Simulation summary

Crystal  Space group  System  Functional  Remark  Result
HfZrO4  P-1  selenium on the oxygen site (SeO), ordered alloy, 2i site coordinated by 1 Hf, 2 Zr and 1 O, mean distance 2.20 Å  hybrid DFT (HSE06)  the host's gap may be too narrow  transition level above valence band (+4/+2) 1.65 eV; transition level below conduction band (+4/+2) 3.80 eV; transition level above valence band (+2/0) 2.33 eV; transition level below conduction band (+2/0) 3.11 eV
otherwise hydrogen-covered, 2×1-reconstructed (001) surface of silicon  -  reaction PCl3(g) → PCl2* + Cl* (dissociative adsorption) at the two atoms of one dimer (bare Si and bare Si), periodic cell with a 2.36 nm² cross section  r²SCAN+rVV10  -  zero-point correction to the adsorption energy before reaction 0.04 eV; zero-point correction to the reaction energy (from the separated reactants to the product) 0.04 eV
rhombohedral LaAlO3  R-3c  interstitial Au, in the growth that favours it most, with chemical potentials relative to the elements of 0 eV for Au  r²SCAN with HSE06 band edges  a lower state may be missing; the guest may have taken a host atom's site; not converged with the cell's size; not checked against measurements  formation energy with Fermi level at valence band top (charge -1) 14.39 eV
[Ca(C3H2O4)(OH)(H2O)5]⁻ anion in water  -  capped trigonal prismatic, singlet, ligand bound by 1 carboxyl O; ligand, in any protonation state: malonate  B3LYP-D4/C-PCM with 12 explicit outer waters  -  mean bond length from Ca to the ligand's carboxyl O 2.382 Å; mean bond length from Ca to hydroxide 2.325 Å; mean bond length from Ca to water 2.498 Å; number of hydrogen bonds donated to the outer waters 6; number of hydrogen bonds accepted from the outer waters 10
amorphous 3:1:1 indium-gallium-zinc oxide  -  O atom (bonded to 3 In and 1 Zn; 2.97 Å from the defect) at an O vacancy holding two H (charge +2; as one H on metal and a hydroxyl; the missing O was bonded to 2 In and 1 Ga; nearest metals Ga at 1.7 Å, In at 2.3 Å, In at 2.9 Å, In at 3.3 Å and Zn at 3.4 Å)  LAK on r²SCAN geometries  such values missed their lab check; a learned potential made the glass; includes a lasting rearrangement of the glass  quadrupole coupling C_Q of ¹⁷O -3.97 MHz
HfSiO4  I41/amd  hydrogen-boron pair (H_{i}–B_{Si}), charge -1, spin 1/2, about C1 symmetry, nucleus: O with 1 Si at 1.65 Å and 2 Hf at 2.10 to 2.12 Å, 2.61 Å from the atom with the most spin  hybrid DFT (HSE06)  this charge is never the stable one  principal ¹⁷O hyperfine value (smallest in size) -57.3 MHz; principal ¹⁷O hyperfine value (middle in size) -57.6 MHz; principal ¹⁷O hyperfine value (largest in size) -81.8 MHz; core-polarization part of the isotropic ¹⁷O hyperfine coupling 5.29 MHz
amorphous InGaZnO4 quenched at 3 K/ps  -  O atom (neighbours Zn at 2.02 Å (which has 4 O), In at 2.07 Å (6 O), Zn at 2.10 Å (5 O), In at 2.12 Å (5 O)), no defects, quench #6, broadening = 1 eV, energy calibrated to expt. ZnO peak  r²SCAN with a full core hole  not checked against measurements; a learned potential made the glass  peak cross-section of the O K-edge absorption (1st of 5 peaks) 0.82 Mb; peak cross-section of the O K-edge absorption (2nd of 5 peaks) 0.82 Mb; peak cross-section of the O K-edge absorption (3rd of 5 peaks) 0.57 Mb; peak cross-section of the O K-edge absorption (4th of 5 peaks) 0.80 Mb; peak cross-section of the O K-edge absorption (5th of 5 peaks) 0.49 Mb
HCO adsorbed on the Ir(111) surface with 1.9 preadsorbed Cp ligands per nm²  -  simulation cell of 1.61 nm² in the surface plane  r²SCAN+rVV10//rev-vdW-DF2  the same calculation in rev-vdW-DF2 missed its lab check on clean surfaces; the layer has a lower arrangement that the search missed  formation energy (against CH4(g), H2O(g) and H2(g)) 1.31 eV
gas-phase silyl group transfer between In(CH3)3 and Si2Cl6 producing In(SiCl3)(CH3)2 and SiCl3CH3  -  -  ωB97X-D3(BJ)  -  In-Si distance (new bond in the first product) 2.55 Å; In-Si Mayer bond order (new bond in the first product) 0.86; Hirshfeld charge on the In in the first product 0.52 e; Si-C distance (new bond in the second product) 1.84 Å; Si-C Mayer bond order (new bond in the second product) 1.18; Hirshfeld charge on the Si in the second product 0.36 e
amorphous gallium-zinc oxide (2:1 Ga:Zn)  -  Zn atom (bonded to 4 O; 2.39 Å from the defect) at an O vacancy holding one H (charge -1; as H on metal; the missing O was bonded to 2 Ga and 2 Zn; nearest metals Ga at 1.6 Å, Ga at 2.1 Å, Zn at 2.4 Å, Zn at 3.3 Å and Zn at 3.4 Å)  DFT (r2SCAN)  not checked against measurements; a learned potential made the glass; metals trap two of the electrons; includes a lasting rearrangement of the glass; without the cell's charged background, about 0.2 eV higher per unit of positive charge; with the core hole its sign may differ  initial-state Zn 1s binding-energy shift (relative to its element's mean in the defect-free film) 0.53 eV; initial-state Zn 1s binding-energy shift (relative to the same atom without the defect) 0.25 eV
gas-phase ligand-exchange reaction TaH3(CH3O)2 + AlH3 → TaH4(CH3O) + AlH2(CH3O)  -  -  transition-state theory with Eckart tunneling on PBE0-D3(BJ)//ωB97X-D3(BJ)  not checked against measurements; in ωB97M-V at 300 °C it's limited by the products' separation, so only an upper bound; overstated, as the saddle lies below the reactants; the pair may be trapped as a complex  log10 of the rate constant in cm³ molecule⁻¹ s⁻¹ (100 °C, high-pressure limit) -18.3; log10 of the rate constant in cm³ molecule⁻¹ s⁻¹ (200 °C, high-pressure limit) -16.0; log10 of the rate constant in cm³ molecule⁻¹ s⁻¹ (300 °C, high-pressure limit) -14.5; log10 of the rate constant in cm³ molecule⁻¹ s⁻¹ (400 °C, high-pressure limit) -13.4
Ge monolayer on Si(001)-(2×1), bare except at the reaction site  -  reaction SiHCl2* → SiHCl* + Cl* (decomposition of an adsorbed fragment; the group's Cl moves to a surface Ge atom that is three or more bonds from its site, and its Si atom bonds to a surface Ge atom that is two bonds from its site) at the two atoms of one dimer (Ge-SiHCl2 and Ge-H), 2.36 nm² slab cell  transition-state theory on HSE06-D3(BJ)//r²SCAN+rVV10  r2SCAN+rVV10 missed its lab check on barriers; the reference surface relaxed to a lower form  log10 of the rate constant of crossing the barrier in s⁻¹ (400 °C) 6.3; log10 of the rate constant of crossing the barrier in s⁻¹ (600 °C) 7.7
Aurivillius-phase SrBi2Ta2O9  Cmc21  barium on the bismuth site (BaBi)  DD-RSH-CAM  this method missed its lab check  highest stable charge 3 e; lowest stable charge -1 e
B1 MgO  -  nitrogen-lithium pair (NO–LiMg), charge -1, spin 1/2, about C4v symmetry, nucleus: O with 1 Li at 2.04 Å and 5 Mg at 2.04 to 2.08 Å, 4.27 Å from the atom with the most spin  PBEsol on HSE06 geometries  -  isotropic ¹⁷O hyperfine coupling a -0.65 MHz; axial ¹⁷O hyperfine coupling b (A∥ = a + 2b) -0.49 MHz; quadrupole coupling eQVzz/h of ¹⁷O 0.57 MHz; net spin on the atom (in its Voronoi cell) 0.002 electrons
Si dangling bond (backed by two Si and one Ge) with added F near the interface of nitrided SiO2 on Si0.75Ge0.25(110) strained to Si  -  Si0.75Ge0.25 side of interface 1, d = 0.7 Å  DFT (r2SCAN)  one site in one model; the site was built around H, so may be tight; a lower structure may be missing; not checked against measurements  binding energy (positive if bound) relative to interstitial F 9.4 Å into the Si0.75Ge0.25 (Fermi level at the VBM of Si0.75Ge0.25) 2.87 eV; binding energy (positive if bound) relative to interstitial F 9.4 Å into the Si0.75Ge0.25 (Fermi level at mid-gap of Si0.75Ge0.25) 3.14 eV; binding energy (positive if bound) relative to interstitial F 9.4 Å into the Si0.75Ge0.25 (Fermi level at the CBM of Si0.75Ge0.25) 2.78 eV
zinc blende Al0.67Sc0.33N with Si on 4.17% of the cation sites and C on 4.17% of the anion sites  -  stress-free, one quasi-random Al30Sc16Si2C2N46 cell  DFT-PBEsol  not checked against measurements  lattice constant a 4.532 Å